Computed values

monoclinic ordered Sc0.5Al0.5N [Cm] ((010) biaxial strain, ε = -1%) was studied in SCAN, where its calculated minimum vertical band gap equals 3.771 eV.
Within DFT-PBEsol, zincblende AlAs (ε = +1.5% along [111], all other strain components zero) is found to have a calculated minimum vertical band gap of 1.730 eV. As measured, unstrained AlAs (F-43m) has a smallest direct gap of 3.02 eV (300 K).
An atomically thin sheet of PtSe2 was studied in GFN1-xTB (tight binding), where its calculated minimum vertical band gap equals 1.244 eV.
Within rVV10, trigonal ordered GaSe0.75S0.25 [P3m1] is found to have a calculated minimum vertical band gap of 0.832 eV.
cubic PbTiO3 [Pm-3m] (started as Pm-3m) was studied in DFT (LDA), where its calculated minimum vertical band gap equals 1.517 eV.
Within DFT-r2SCAN, an atomically thin sheet of BiSbI6 (-2% uniaxial strain along the shortest lattice vector) is found to have a calculated minimum vertical band gap of 2.666 eV.
Within DFT-HSE06, trigonal AlBaSiH [P3m1] ((0001) biaxial strain, ε = -0.8%) is found to have a calculated minimum vertical band gap of 1.817 eV.
Within GW (G0W0 from PBE), ReO3-type WO3 (ε = -3% along [110], all other strain components zero) is found to have a calculated minimum vertical band gap of 2.223 eV. When unstrained WO3 (P21/c) is measured, the smallest direct gap is 3.5 eV (direct optical gap, photoelectrochemical).
Within B3PW91, InSbSe2 [P3m1] is found to have a calculated minimum vertical band gap of 1.909 eV.
tetragonal ordered Na0.5Li0.5Cl [P4/mmm] ((001) biaxial strain, ε = -1.5%) was studied in DFT-PBE, where its calculated minimum vertical band gap equals 5.507 eV.
Within r2SCAN+D3(BJ), orthorhombic HgSrPBr [Pmm2] (-2% strain applied along the [010] axis) is found to have a calculated minimum vertical band gap of 1.207 eV.
PbS2O5 [P21/c] was studied in mBJ, where its calculated minimum vertical band gap equals 5.196 eV.
monoclinic LiKH2Te2 [Pm] was studied in HSE06@PBE, where its calculated minimum vertical band gap equals 3.111 eV.
Within DFT-PBEsol, orthorhombic PdPBr [P2_12_12_1] ((100) biaxial strain, ε = -0.5%) is found to have a calculated minimum vertical band gap of 0.355 eV.
Within PBE0@PBE, cubic PbCl2 [Fm-3m] is found to have a calculated minimum vertical band gap of 5.948 eV. Experiment gives PbCl2 (orthorhombic, Pnma) a band gap of 4.86 eV (5 K, from n=1 and n=2 excitons, assumed hydrogenic, exciton series).
Within PBE0@PBE, γ-P3N5 [Imm2] is found to have a calculated minimum vertical band gap of 5.522 eV.